{"compound": "layered hexagonal ZnO alloyed with Mg (4.17% of the cation sublattice), flat layers imposed", "system": "0 GPa, Zn46Mg2O48 quasirandom supercell, single configuration", "method": "HSE06 on r2SCAN+rVV10 geometries", "remark": "not checked against measurements", "energy difference from the wurtzite phase, E − E_wurtzite [meV per formula unit]": 123.8}
{"compound": "(Ca, Zr)-codoped GaN in the rocksalt structure (4.17% and 4.17% of cation sites, respectively)", "system": "0 GPa, Ga44Ca2Zr2N48 quasirandom supercell, single configuration", "method": "r2SCAN+rVV10", "remark": "this method missed its lab check", "energy difference from the wurtzite phase, E − E_wurtzite [meV per formula unit]": 736.3}